Computed values

At the HSE06 level, ordered Hg0.5Zn0.5As2 (No. 14) shows a formation energy from the elements of -0.12 eV atom⁻¹.
According to r²SCAN+rVV10, Y3AsS3 (No. 221) has a bulk modulus B_0 of 82 GPa.
At the r²SCAN level, Mn6Fe16Ge7 (No. 225) (remark: the magnetic order is undecided) shows a magnetization M of 0.28 μ_B/atom.
According to HSE06+D3, BiCuP2Se6 (P-31c) has a formation energy from the elements of -0.22 eV atom⁻¹.